r2SCAN+rVV10 gives Ba<sub>3</sub>TaAs<sub>3</sub>O in Pnma a per-axis rms displacement of Ba atoms from equilibrium at 0 K of 0.041 angstrom, a per-axis rms displacement of Ta atoms from equilibrium at 0 K of 0.032 angstrom, a per-axis rms displacement of As atoms from equilibrium at 0 K of 0.046 angstrom and a per-axis rms displacement of O atoms from equilibrium at 0 K of 0.059 angstrom.

DFT-r2SCAN gives Sr<sub>2</sub>TbRuO<sub>6</sub> in P2<sub>1</sub>/c a per-axis rms displacement of Sr atoms from equilibrium at 0 K of 0.042 angstrom, a per-axis rms displacement of Tb atoms from equilibrium at 0 K of 0.030 angstrom, a per-axis rms displacement of Ru atoms from equilibrium at 0 K of 0.029 angstrom and a per-axis rms displacement of O atoms from equilibrium at 0 K of 0.059 angstrom.